DFT results

Formula; Space group; System; Method; Remark; Work function [eV]
Ca3Mg4; P63/m; (0001) surface, 10.9 Å film; HSE06 hybrid DFT; -; 3.27
Ca3Zn (100); Pnma; 7.9 Å film; HSE06 hybrid DFT; -; 2.50
Al2MoN2Zr3 (11-20); P3m1; 7.9 Å film; r2SCAN meta-GGA; -; 3.17
NbVFe2; P4/mmm; (110) surface, 7.9 Å film; DFT-LDA; doubtful; 4.40
Mo3W5 (10-10); R32; 4.1 Å film; HSE06 hybrid DFT; -; 4.36
Bi2Ca3Pd4 (110); C2/m; 8.4 Å film; HSE06 hybrid DFT; -; 3.61
HfCuZn; P-62m; (10-10) surface, 5.8 Å film; r²SCAN+SOC; -; 3.87
CaMnSb2 (101); P4/nmm; 7.9 Å film; PBEsol+SOC; not the ground state; 3.90
Ga2Pd2PtRh; -; (110)-oriented film, about 7 Å thick (on the ordered crystal's own axes), with In for the outermost Ga; r2SCAN meta-GGA; -; 4.50
Cu2Ti (10-10); P6/mmm; 10.9 Å film; r2SCAN meta-GGA; -; 4.80
Ca3Y (001); P4/nmm; 21.5 Å film; r2SCAN meta-GGA; -; 2.82
CoIrRu2 (11-20); P-6m2; 5.3 Å film; HSEsol; -; 4.59